Computed values

| Crystal | Symmetry | Case | Functional | Remark | Result |
|---|---|---|---|---|---|
| Sc2CuAl | #123 | - | DFT-r2SCAN | - | electronic DOS in a window of about ±0.4 eV centered on the Fermi energy 0.633 states/eV per atom |
| Pt3TeSSe4 | P3m1 | Bi substituting for Se (site 4 of 4), 1 in 16 | optB88-vdW | - | electronic DOS in a window of about ±0.4 eV centered on the Fermi energy 0.286 states/eV per atom |
| AgAlS2 | Pna21 | (100) surface, 16.4 Å film | DFT-r2SCAN | - | ionisation energy 6.2 eV |
| RhPd14Ag | #38 | neutral Ag_Pd (site 3 of 7), 48-atom supercell, elemental reference states | r2SCAN+D3(BJ) | doubtful: it includes the strain energy of another functional's geometry | formation energy E_f 0.0 eV |
| Ir2Si | Pnma | Co substituting for Ir (site 1 of 2), 1 in 16 | DFT-r2SCAN | - | electronic DOS in a window of about ±0.4 eV centered on the Fermi energy 0.481 states/eV per atom |
| NiAs-type titanium monoselenide | #194 | - | rev-vdW-DF2 | - | electronic DOS in a window of about ±0.4 eV centered on the Fermi energy 0.717 states/eV per atom |
| L12 VPt3 | - | Mg_Pt, 8.33% Mg doping | DFT-HSE06 | - | electronic DOS in a window of about ±0.4 eV centered on the Fermi energy 0.332 states/eV per atom; near-EF spin polarization 36.11 %; total spin magnetic moment of the cell 7.152 Bohr magnetons; largest atomic spin magnetic moment 1.877 Bohr magnetons |
| Hf2TaSe6 | #148 | two-dimensional crystal, 2 ML | HSEsol | - | electronic DOS in a window of about ±0.2 eV centered on the Fermi energy 0.343 states/eV per atom |